crystal & space group & method & formation energy [eV/atom] & experiment \\
\hline
CoMnP & P-62m & PBEsol & -0.69 & - \\
In$_{7}$As$_{6}$Sb & R3m & PBEsol & -0.16 & - \\
3R-molybdenum disulphide & R3m & MACE-MPA-0+D3(BJ) (machine-learned potential) & -0.99 & MoS2 (hexagonal, P63/mmc): formation enthalpy -275.7 kJ/mol (298 K) \\
ordered KCl$_{0.5}$Br$_{0.5}$ & R-3m & PBEsol & -1.91 & - \\